Formula, Space group, System, Method, Remark, Result
Ge4Se3S, P-1, "N on S's site, an ordered alloy", DD-RSH-CAM, may be too deep; a lower state may be missing; this method missed its lab check on levels, "0–0 transition energy for electron capture starting from charge state 0 1.24 eV; structural relaxation energy after a defect of charge 0 captures an electron 0.28 eV; ⟨ħω⟩ (e⁻ capture, initial q = 0) 36 meV; lower bound on the Huang–Rhys factor S for electron capture in charge state 0 7.9; classical electron capture barrier for charge state 0 0.81 eV; Eem (radiative e⁻ capture, initial charge 0) 0.96 eV"
ordered Mg0.5Zn0.5O, "Pmc21, #26", "Pt at the Zn position, ordered alloy", HSE06, -, "ZPL for capture of a valence-band hole (initial charge state 0) 2.46 eV; E_rel (h⁺ capture at q = 0) 1.54 eV; average phonon energy for hole capture in charge state 0 40 meV; Huang–Rhys factor S (lower bound, hole capture, q = 0) 38.1; classical barrier for nonradiative hole capture in charge state 0 0.14 eV; peak emission energy Eem for hole capture at charge 0 (if radiative) 0.92 eV"